Calculated properties

triclinic Sc2ZnVO6 (P1, #1), fluorine dopant on an oxygen site (F_O) (site 3 of 6), 1 in 18
functional: r2SCAN-L
remark: doubtful: it includes the strain energy of another functional's geometry
substitutional energy: -0.39 eV

trigonal CsTiO6I(11-20) (P312, #149), 7.8 Å film
functional: SevenNet-l3i5 (machine-learned potential)
E_surf: 0.50 J/m^2

rhombohedral CaCu3S3 (R-3, #148), neutral sulfur self-interstitial (S_i), 28-atom cell, from the pure elements
functional: r2SCAN
E_f: 1.34 eV

Ti3ZnN (P63/mmc), O substituting for N, 1 in 6
functional: r2SCAN
length of lattice vector a: 5.684 Å
lattice parameter c: 4.871 Å
mean distance between the dopant and its 6 nearest neighbours: 2.070 Å
volume change per atom: -0.063 %

tetragonal GaBSi4P2 (I-4, #82)
functional: HSE06
volume per atom: 17.4 Å^3/atom

trigonal Pb2CdS3 (P-3m1, #164), neutral vacancy on the cadmium sublattice (VCd), 24-atom cell, from the pure elements
functional: r2SCAN
E_f: 2.62 eV

K3BP2 (C2/c), neutral Ar interstitial, 24-atom cell
functional: HSE06
maximum displacement of a host atom from its unrelaxed position: 1.766 Å

orthorhombic InGaSe2 (Imm2, #44), atomically thin sheet, 2 layers
functional: r2SCAN+D3(BJ)
calculated min. direct gap: 1.674 eV

Ga2AlNAs2 (Cm), neutral As vacancy (next to 1 Al and 3 Ga), 36-atom cell
functional: r2SCAN
mean outward NN displacement Δr around the defect: -0.148 Å
maximum displacement of a host atom from its unrelaxed position: 0.412 Å

tetragonal Y2IrNi3Ga4 (P-4m2, #115), neutral vacancy on the gallium sublattice (VGa) (site 1 of 3), 30-atom cell, from the pure elements
functional: PBEsol
E_f: 1.72 eV

tetragonal CaScSe2(110) (P4/mmm, #123), 11.2 Å film
functional: HSE06
remark: doubtful
electronic density of states near the Fermi level (within about 0.2 eV): 0.347 states/eV per atom

cubic Pd13Te3 (Fd-3m, #227), copper dopant on a palladium site (CuPd) (next to 1 Te), 1 in 26
functional: PBEsol
electronic density of states near the Fermi level (within about 0.4 eV): 0.603 states/eV per atom

monoclinic BaCaZn (C2/m, #12)
functional: r2SCAN
volume per atom: 38.9 Å^3/atom

In2Si2O7 (Fd-3m), Li substituting for Si, 1 in 8
functional: HISS
total spin moment ms of the cell: 3 μ_B
largest single-site spin moment (m_max): 0.492 μ_B

Ba2SrLu4O9 (R3)
functional: HSE06
energy relative to the composition-weighted average of Ba3Lu4O9 and Sr3Lu4O9 in their R3 forms: -10.30 meV/atom

trigonal Fe2Co3Ge (P-3m1, #164), neutral vacancy on the cobalt sublattice (VCo) (next to 5 Fe and 3 Ge), 36-atom cell
functional: GAM
total spin moment ms of the cell: 62.36 μ_B
largest single-site spin moment (m_max): 3.049 μ_B

trigonal Mg3Cd3STe5 (P3m1, #156), indium dopant on a cadmium site (InCd) (next to 3 S and 1 Te), 1 in 12
functional: r2SCAN
length of lattice vector a: 4.542 Å
lattice parameter c: 22.13 Å
mean distance between the dopant and its 4 nearest neighbours: 2.802 Å
volume change per atom: 0.562 %

monoclinic CdHg2Se3 (Cc, #9)
functional: HSE06
calculated E_gap: 0.37 eV

Mg3ZnTe4 (Cm)
functional: TASK
me*: 0.26 m₀

Mg7Zn2Al2 (C2/m), (100) surface, 10.6 Å film
functional: PBEsol
work function φ: 3.74 eV

monoclinic MgCd5Hg2Te8 (Pm, #6), neutral vacancy on the tellurium sublattice (VTe) (site 5 of 8), 32-atom cell
functional: r2SCAN+SOC
electronic density of states near the Fermi level (within about 0.4 eV): 0.132 states/eV per atom

stannite-type copper zinc germanium selenide, aluminum dopant on a germanium site (AlGe), 1 in 4
functional: r2SCAN
substitutional energy: -1.75 eV

triclinic Ga3PAsSb (P1, #1)
functional: HSE06
calculated widest band gap in the vicinity of the Fermi level: 0.413 eV
calculated HOMO-LUMO energy gap ΔEHL: 0.413 eV

orthorhombic V3WC4 (Fmm2, #42)
functional: r2SCAN-L
electronic density of states near the Fermi level (within about 0.4 eV): 0.767 states/eV per atom